Compound; Symmetry; Theory; Density [g/cm³]; States at Fermi level [per eV per atom]
rhombohedral Ti4MoC5; R-3m, No. 166; revTPSS; 5.73; 0.23